Calculated properties

MACE-MPA-0 (machine-learned potential) run on Zr3SiS [Cmcm] (remark: without LO-TO splitting) finished: highest zone-center phonon = 399 cm-1
PET-OMat-S (machine-learned potential) run on CaNi4SiP2 [P4/mmm] (remark: without LO-TO splitting) finished: highest zone-center phonon = 358 cm-1
r2SCAN+D4 run on Na2Bi2O2SSe [P4mm], +0.75% uniaxial strain along [001] (remark: without LO-TO splitting) finished: highest zone-center phonon = 453 cm-1
DFT-r2SCAN run on chalcopyrite CuTlSe2, in the unit cell of CuInSe2 (remark: without LO-TO splitting) finished: highest zone-center phonon = 213 cm-1
DFT-r2SCAN run on SrRuO3 [I4/mcm] (remark: without LO-TO splitting) finished: highest zone-center phonon = 644 cm-1
DFT-PBEsol run on TiNbMoCu [F-43m], +1% biaxial strain in (001), no Poisson relaxation (remark: without LO-TO splitting) finished: highest zone-center phonon = 231 cm-1
DFT-r2SCAN run on Ga2Te5 [I4/m] (remark: without LO-TO splitting) finished: highest zone-center phonon = 236 cm-1
PET-OMat-S (machine-learned potential) run on WPd3 [I4/mmm], at p = 10 GPa (remark: without LO-TO splitting) finished: highest zone-center phonon = 226 cm-1